Calculated properties

Calculations on InGaAl8As10 [P1] with GGA-PBE yield an a-axis length of 4.094 Å, a unit cell dimension b of 10.81 Å and a unit cell dimension c of 11.54 Å.
Calculations on the WGeSi(001) surface [Cmcm] (film thickness 4.6 Å) with GGA-PBE yield a density of states within about 0.2 eV of the Fermi energy of 0.787 states/eV per atom.
Calculations on a sheet of CdMnCl4 [C2/m] (1 layer) with LDA yield an IP of 6.47 eV.
Calculations on HfSnGeSiO8 [Pmmm] with MACE-MPA-0 (machine-learned potential) yield an incompressibility of 198 GPa.
With GGA-PBE, we obtain for a neutral H vacancy (site 1 of 2) in alpha-LiH2N [I-4] (32-atom cell) a net μ_spin per cell of 1 μ_B and a highest spin moment of any atom of 0.949 μ_B.
With r²SCAN, we obtain for a neutral nitrogen vacancy defect (VN) (next to 1 Al) in Y2Sc2AlN5 [Cm] (simulation box of 30 atoms) a max. displacement of host atoms of 0.108 Å.
Calculations on Pt2GeSi [Pmn21] with GGA-PBE yield an a-axis length of 3.654 Å, a unit cell dimension b of 5.796 Å, a unit cell dimension c of 6.092 Å, a ρ_calc of 12.63 g/cm^3, a mean nearest-neighbour distance of 2.483 Å and a shortest interatomic distance d_min of 2.443 Å.
Calculations on the (100) surface of Ru2GeSi [P21] (9.5 Å film) with rSCAN (remark: doubtful: it includes the strain energy of another functional's geometry) yield a surface energy per unit area of 1.92 J/m².